First-principles data

At the DFT (r2SCAN) level, an O vacancy with added H near the interface of amorphous ZrO2 on amorphous Al2O3 (0.1 Å into the amorphous Al2O3 from interface 1) (remark: one site in one model; the defect moves or rebonds away from this site; a lower structure may be missing; the passivant doesn't stay bonded at the defect; includes a wider rearrangement of the stack; not checked against measurements) shows a binding energy (positive if bound) relative to interstitial H 5.8 Å into the amorphous ZrO2 (Fermi level at the VBM of amorphous ZrO2) of -0.61 eV and a binding energy (positive if bound) relative to interstitial H 5.8 Å into the amorphous ZrO2 (Fermi level at mid-gap of amorphous ZrO2) of -0.61 eV.
According to HISS + one-dimensional multiphonon theory with HSE06 coupling, an antimony–vacancy defect pair (SbSi–VSi) in zinc-blende SiGe (ordered alloy, total magnetic moment 0 μB for q = +1 and 1 μB for q = 0) (remark: the same atoms are lower as another defect; a lower electronic state was found; the spin is unsure; from an extrapolated curve; such values missed their lab check badly, and real capture can be far faster) has a direct multiphonon capture cross-section at 300 K (hole capture at charge 0) of 1.9e-16 cm².
At the DD-PBE0 on HSE06 geometries level, a nitrogen–zinc defect pair (NO–ZnIn) in bixbyite diindium trioxide (charge +1, spin 1/2, on the In site with 6 O at a mean 2.19 Å, about C1 symmetry, nucleus: In with 5 O at 2.09 to 2.19 Å, 3.44 Å from the atom with the most spin) (remark: the isotropic part lacks core polarization) shows an isotropic ¹¹⁵In hyperfine coupling a of -9.24 MHz and an axial ¹¹⁵In hyperfine coupling b (A∥ = a + 2b) of 1.57 MHz.
At the RPBE on r²SCAN geometries level, Cr dissolved in molybdenum monophosphide in P-6m2, no. 187 (chemical potentials bounded by the elemental phases or spontaneous vacancy formation, competing compounds not considered) (remark: not checked against measurements) shows an equilibrium activation energy of diffusion as an interstitial, from its most stable site (Mo-rich) of 5.07 eV and an equilibrium activation energy of diffusion as an interstitial, from its most stable site (P-rich) of 6.32 eV.
At the ωB97X-D3(BJ) level, the bimolecular gas-phase exchange InF3 + In(CH3)3 → In(CH3)F2 + In(CH3)2F shows a reaction entropy at 298 K and 1 bar of 6.1 J/(mol K) and a zero-point contribution to the reaction enthalpy of 3.6 kJ/mol.
At the LAK on r²SCAN geometries level, ZnTe (F-43m) with N on 1.56% of the Te sites (2.8×10²⁰ cm⁻³) (periodic array of neutral dopants, at the undoped r2SCAN+rVV10 lattice, no spin-orbit coupling) (remark: not checked against measurements) shows a Fermi level below the valence band edge of 0.095 eV.
According to optB88-vdW//rev-vdW-DF2, the reaction Mo((CH3)3CN)2(N(CH3)2)2* → Mo((CH3)3CN)2(N(CH3)2)* + N(CH3)2* on Si-terminated tetragonal MoSi2(112) precovered with 2.4 N(CH3)2 per nm² (lateral cell area: 1.65 nm²) (remark: the same calculation in rev-vdW-DF2 missed its lab check on clean surfaces' barriers; the surface itself rearranges; the layer rearranges into a higher form than its reference, and a lower one may exist) has an activation barrier from the adsorbed reactant of 0.88 eV and an energy of the transition state relative to the gas-phase reactant of -1.58 eV.
According to RPBE on r²SCAN geometries, V dissolved in iridium monosilicide in Pnma, no. 62 (chemical potentials bounded by the elemental phases or spontaneous vacancy formation, competing compounds not considered) (remark: the same calculation in r2SCAN missed its lab check; this route is in doubt) has an equilibrium activation energy of diffusion by Ir vacancies, from its most stable site (Ir-rich) of 5.15 eV and an equilibrium activation energy of diffusion by Ir vacancies, from its most stable site (Si-rich) of 3.07 eV.
At the hybrid DFT (HSE06) level, interstitial H near the interface of pseudomorphic Si on Si0.75Ge0.25(001) (4.1 Å into the Si0.75Ge0.25 from interface 1, bonded to 2 Si at charge +1, bonded to 1 Si at charge -1) (remark: one site in one model; a metastable level; this method missed its lab check) shows a transition level above valence band of Si (0/-1) of 0.50 eV and a transition level below conduction band of Si (0/-1) of 0.48 eV.
At the DD-r²SCAN level, carbon in an interstitial position (C(i)) in gallium monoarsenide (total magnetic moment 1 μB for q = +1 and 2 μB for q = 0, metastable configuration at q = +1) (remark: the spin is unsure; such barriers missed their lab check, and real ones can be far lower) shows a classical capture barrier from the configuration-coordinate curves (electron capture at charge +1) of 1.31 eV, a Marcus capture barrier (electron capture at charge +1) of 1.95 eV and a Marcus capture barrier (hole capture at charge 0) of 0.00 eV.
According to rev-vdW-DF2//r²SCAN+rVV10, the reaction ZnEt2 → ZnEt* + Et* (dissociative adsorption) on monoclinic HfO2(-111), bare (lateral cell size 1.31 nm²) (remark: r2SCAN+rVV10 missed its lab check on barriers; a higher saddle may lie on the way; a lower path may exist) has an activation barrier (from the adsorbed state) of 0.63 eV, a transition-state energy (relative to the separated reactants) of -0.54 eV, a reverse barrier of 0.14 eV and an overall barrier (largest rise from any state to a later one) of 0.63 eV.
According to hybrid DFT (HSE06), a calcium–zinc defect pair (CaAl–ZnAl) in aluminium nitride (most stable configuration of each charge state) (remark: the spin is unsure; not checked against measurements) has a transition level above the valence band top at a hydrostatic volume change of -1.5% (+1/0) of 0.401 eV, a transition level above the valence band top at a hydrostatic volume change of +1.5% (+1/0) of 0.410 eV, a transition level above the valence band top at -2% biaxial strain in the (001) plane (+1/0) of 0.561 eV, a transition level above the valence band top at +2% biaxial strain in the (001) plane (+1/0) of 0.253 eV, a transition level above the valence band top at -1% strain under uniaxial stress along [100] in the most favourable orientation (+1/0) of 0.438 eV and a transition level above the valence band top at +1% strain under uniaxial stress along [100] in the most favourable orientation (+1/0) of 0.376 eV.
At the ωB97X-D3(BJ) level, an intermediate of the gas-phase ligand exchange Ir(acac)(CO)2 + GeH4 → IrH(CO)2 + GeH3OC(CH3)(CHC(CH3)(O)) (singlet, whose only reacting bonds are the old Ir-O and the new Ir-H, off the path; acac: acetylacetonate) shows a Ir-O distance (bond that the reaction breaks) of 2.07 Å, a Ir-O Mayer bond order (bond that the reaction breaks) of 0.74, a Ge-H distance (bond that the reaction breaks) of 2.80 Å, a Ge-H Mayer bond order (bond that the reaction breaks) of 0.05, a Ir-H distance (bond that the reaction forms) of 1.58 Å and a Ir-H Mayer bond order (bond that the reaction forms) of 0.86.
At the r²SCAN+rVV10 level, the reaction Ge2H6(g) + Cl* → GeH3* + GeH3Cl(g) (exchange with a surface group; the two bonds swap partners) at a surface Ge atom on Ge(001)-2x1:Cl (lateral cell area of 2.56 nm²) shows a zero-point correction to the adsorption energy before reaction of 0.02 eV and a zero-point correction to the reaction energy (from the separated reactants to the separated products) of 0.02 eV.
According to DFT (r2SCAN), an O vacancy occupied by a single H atom in a-SnO2 (q = 0, d(H–Sn) = 1.74 Å, 2.18 Å, d_min(H···O) = 2.61 Å) (remark: a learned potential made the glass) has a Bader charge of H of -0.37 e.
At the hybrid DFT (HSE06) level, an O vacancy with added H near the interface of SiO2 on Si(001) (0.3 Å into the Si from interface 1) (remark: one site in one model; its depth differs with its charge; not checked against measurements) shows a binding energy (positive if bound) relative to a free H atom (charge 0 before and after) of 1.19 eV.
According to ωB97M-V/SMD//B3LYP-D4, the first intermediate in the aqueous cleavage of the Ge-Ge bond of Ge(OH)-Ge at a corner of a ten-atom cage cut from germanium and capped with H, as on a (111) face (a cluster model of germanium) by HF2⁻ (3 further explicit waters, etchant at 1 mol/L, associative path; at this point: adduct) has a Ge-Ge Wiberg bond order (bond to the leaving group) of 0.85, an intrinsic atomic orbital charge on the central Ge of 0.58 e, an intrinsic atomic orbital charge on the leaving Ge of 0.03 e and a Ge-F Wiberg bond order (new bond) of 0.26.
According to r²SCAN on HSE06 geometries, a fluorine–zirconium defect pair (FO–ZrSi) in low quartz (silicon(IV) oxide) (charge 0, spin 1/2, about C1 symmetry, nucleus: O with 2 Si at 1.62 Å, 3.36 Å from the atom with the most spin) (remark: this charge is never the stable one; in a test radical the isotropic part was over 25% off the all-electron value) has an isotropic ¹⁷O hyperfine coupling a of -113 MHz and an axial ¹⁷O hyperfine coupling b (A∥ = a + 2b) of -5.07 MHz.
According to DFT (r2SCAN), an O atom (bonded to 1 Ga and 3 Zn; 3.98 Å from the defect) at an O vacancy (charge +2; the missing O was bonded to 4 Zn; nearest metals Zn at 2.2 Å, Zn at 2.6 Å, Zn at 2.8 Å, Ga at 3.1 Å and Zn at 3.3 Å) in a-GaZnO (Ga:Zn = 1:2) (remark: such values missed their lab check; a learned potential made the glass; includes a lasting rearrangement of the glass) has a quadrupole coupling C_Q of ¹⁷O of -2.20 MHz and a field-gradient asymmetry η of 0.61.
At the r²SCAN with half a core hole level, an O atom (of a hydroxyl; neighbours In at 2.15 Å (which has 5 O), In at 2.34 Å (6 O), In at 2.52 Å (5 O); H at 0.978 Å; 0.98 Å from the defect) at interstitial H (charge +1; as a hydroxyl; nearest metals In at 2.6 Å, In at 2.7 Å, In at 2.8 Å, In at 2.9 Å and Ga at 3.1 Å) in amorphous mixed oxide of indium, gallium and zinc in the atomic proportions 4:2:3 (spectral broadening 1 eV, measured ZnO peak used as the energy calibration standard) (remark: not checked against measurements; a learned potential made the glass) shows a peak cross-section of the O K-edge absorption (1st of 3 peaks) of 0.85 Mb, a peak cross-section of the O K-edge absorption (2nd of 3 peaks) of 1.22 Mb and a peak cross-section of the O K-edge absorption (3rd of 3 peaks) of 0.44 Mb.
According to HSE06-D3(BJ)//r²SCAN+rVV10, the reaction O-H* + SiH3(NiPr2) → O-SiH3* + HNiPr2 (first ligand exchange) on hydroxylated anatase TiO2(001), with 4.7 terminal OH per nm² (1.28 nm² cell) (remark: r2SCAN+rVV10 missed its lab check on barriers; a barrierless path may exist; a higher saddle may lie on the way; the saddle covers only a later part of the step; the saddle covers only part of the step) has a reverse barrier (from the adsorbed products) of 0.39 eV.
According to LAK on r²SCAN geometries, an O atom (bonded to 3 In at 2.06 to 2.21 Å) in amorphous mixed oxide of indium, gallium and zinc in the atomic proportions 3:1:1 (defect-free, melt-quenched sample 8) (remark: such values missed their lab check; a learned potential made the glass) has a quadrupole coupling C_Q of ¹⁷O of 3.17 MHz.
According to rev-vdW-DF2, the reaction Al(CH3)2Cl* → Al(CH3)Cl* + CH3* on Al/Co-terminated CoAl(110) precovered with 3.3 PF3 per nm² (lateral cell area: 0.91 nm²) (remark: this method missed its lab check on clean surfaces' barriers; an adsorbate has partly split) has an activation barrier from the adsorbed reactant of 0.18 eV.
At the r²SCAN + T-matrix and Boltzmann transport level, a bismuth-for-arsenic substitution (BiAs) in indium monoarsenide (with 1 × 10²⁰ cm⁻³ of charge-neutral defects) (remark: this method missed its lab check; the host's gap nearly or wholly closes in this functional) shows a reduction of the lattice thermal conductivity at 300 K of 45 % and an added thermal resistivity at 300 K of 33 m K/kW.
According to B3LYP-D4/C-PCM, the fourth transition state in the aqueous cleavage of the Si-O bond of SiF3-OSn(OH)3 (a cluster model of a silicate of Sn) by F⁻ (3 further explicit waters, etchant at 1 mol/L, associative path; at this point: H transfer) has a Si-O distance (bond to the leaving group) of 1.822 Å and a magnitude of the imaginary frequency of 516 cm-1.
According to DFT (r2SCAN), B at a vacancy trap on the Ni sublattice of Al3 Ni2 in P-3m1, no. 164 (B coordination: 8 Al + 3 Ni) (remark: rough, from a coarse k-mesh) has a relaxation volume of -4.1 Å³.
At the r²SCAN+rVV10//rev-vdW-DF2 level, the reaction Al(CH3CH(CH2)CH3)3I* + ZrI3* → Al(CH3CH(CH2)CH3)2I* + Zr(CH3CH(CH2)CH3)I3* on Al-terminated D023-ZrAl3(110) (remark: this method puts whole depositions too far uphill; an adsorbate has partly split) shows a reaction energy (each species adsorbed separately) of -0.66 eV.
At the r²SCAN on HSE06 geometries level, Au on Si's site in 3C-SiC in F-43m (3C polytype, charge +2, spin 1/2, about C3v symmetry, nucleus: Au with 4 C at 2.09 to 2.10 Å, part of the defect, 2.1 Å from the atom with the most spin) shows a net spin on the atom (in its Voronoi cell) of 0.179 electrons.
According to DFT (r2SCAN), B(i) diffusion in calcium difluoride in Fm-3m, no. 225 (path: the lowest for long-range travel, charge -1) (remark: a rival form or path lies close; the supercell may bias an open shell's anisotropy; not checked against measurements) has a slope of the migration barrier with tensile biaxial strain in the (001) plane (minimum over orientations) of -66 meV/%, a slope of the migration barrier with tensile biaxial strain in the (001) plane (maximum over orientations) of 37 meV/%, a slope of the migration barrier with tensile strain under uniaxial stress along [110] (minimum over orientations) of -83 meV/% and a slope of the migration barrier with tensile strain under uniaxial stress along [110] (maximum over orientations) of 48 meV/%.
At the r²SCAN on HSE06 geometries level, a carbon–vacancy defect pair (CN–VB) in h-boron nitride in P6_3/mmc, no. 194 (at the measured lattice, charge -1, spin 1/2, about C1 symmetry, nucleus: N with 2 B at 1.47 to 1.59 Å and 1 C at 1.59 Å, 1.59 Å from the atom with the most spin) (remark: a lower, rearranged state exists; in a test radical the isotropic part was over 25% off the all-electron value) shows an isotropic ¹⁴N hyperfine coupling a of 1.75 MHz and an axial ¹⁴N hyperfine coupling b (A∥ = a + 2b) of 3.39 MHz.
According to r²SCAN with HSE06 band edges, a nitrogen-for-oxygen substitution (NO) in zeta-diniobium pentoxide (Wyckoff position 8f, coordinated by 2 Nb at 1.94 Å on average) (remark: such peaks were too low in GaN; this method missed its lab check on levels) has an emission peak if radiative (electron capture at charge 0) of 1.35 eV.
At the HSE06 on r²SCAN+rVV10 geometries level, polar orthorhombic (Pca21) Hf0.5Zr0.5O2 with Al on 6.25% of the cation sites and Ta on 6.25% of the cation sites ((001) film at 0% biaxial strain, one quasi-random Hf14Zr14Al2Ta2O64 cell) (remark: not checked against measurements) shows a theoretical band gap (counting any defect levels) of 5.36 eV.